- Zn5V4 [I4/mmm]: DFT (r2SCAN) mean Bader charge on vanadium atoms 0.42 e, mean Bader charge on zinc atoms -0.34 e
- Mg2Y3La2 [Cmmm]: DFT (r2SCAN) mean Bader charge on lanthanum atoms 0.25 e, mean Bader charge on magnesium atoms -0.83 e
- Ga2Ru3Ta [P4/mmm]: DFT (r2SCAN) mean Bader charge on tantalum atoms 1.42 e, mean Bader charge on ruthenium atoms -0.80 e, mean Bader charge on gallium atoms 0.49 e
- SnScCuSe3 [P2_1/m]: DFT (r2SCAN) mean Bader charge on copper atoms 0.32 e, mean Bader charge on scandium atoms 1.78 e, mean Bader charge on tin atoms 0.99 e, mean Bader charge on selenium atoms -1.03 e
- K3GaO3 [C2/m]: DFT (r2SCAN) mean Bader charge on potassium atoms 0.82 e, mean Bader charge on gallium atoms 1.77 e, mean Bader charge on oxygen atoms -1.41 e
- AgPd12Mg3 [P4/mmm]: DFT (r2SCAN) mean Bader charge on magnesium atoms 1.62 e, mean Bader charge on palladium atoms -0.42 e, mean Bader charge on silver atoms 0.17 e
- RuFe2V [F-43m]: DFT (r2SCAN) mean Bader charge on vanadium atoms 1.04 e, mean Bader charge on iron atoms 0.01 e, mean Bader charge on ruthenium atoms -1.06 e
- Ni12IrPt3 [P4/mmm]: DFT (r2SCAN) mean Bader charge on nickel atoms 0.22 e, mean Bader charge on iridium atoms -0.55 e, mean Bader charge on platinum atoms -0.70 e
- EuRb2Cl5 [Pnma]: r²SCAN+rVV10 mean Bader charge on rubidium atoms 0.86 e, mean Bader charge on europium atoms 2.00 e, mean Bader charge on chlorine atoms -0.75 e
- Ga4InZn3Ba2 [P-4m2]: DFT (r2SCAN) mean Bader charge on barium atoms 1.21 e, mean Bader charge on zinc atoms -0.24 e, mean Bader charge on indium atoms -0.11 e, mean Bader charge on gallium atoms -0.39 e
- Zn6CaGe2 [P4/mmm]: DFT (r2SCAN) mean Bader charge on calcium atoms 1.40 e, mean Bader charge on zinc atoms 0.05 e, mean Bader charge on germanium atoms -0.85 e
- C4H8F4O2Te [C2/c]: r²SCAN+rVV10 mean Bader charge on carbon atoms 0.46 e, mean Bader charge on hydrogen atoms 0.06 e, mean Bader charge on oxygen atoms -1.11 e, mean Bader charge on tellurium atoms 2.75 e, mean Bader charge on fluorine atoms -0.72 e
- AgScP2O7 [P21/c]: DFT (r2SCAN) mean Bader charge on silver atoms 0.76 e, mean Bader charge on scandium atoms 2.22 e, mean Bader charge on phosphorus atoms 3.89 e, mean Bader charge on oxygen atoms -1.54 e
- Bi12Ni4Ca [Im-3]: r²SCAN+rVV10 mean Bader charge on calcium atoms 1.37 e, mean Bader charge on nickel atoms -0.26 e, mean Bader charge on bismuth atoms -0.03 e
- Al2Cu3Sc [P6_3/mmc]: DFT (r2SCAN) mean Bader charge on scandium atoms 1.57 e, mean Bader charge on copper atoms -1.39 e, mean Bader charge on aluminum atoms 1.30 e
- RuY2B10 [Pbam]: DFT (r2SCAN) mean Bader charge on yttrium atoms 1.96 e, mean Bader charge on ruthenium atoms -0.34 e, mean Bader charge on boron atoms -0.36 e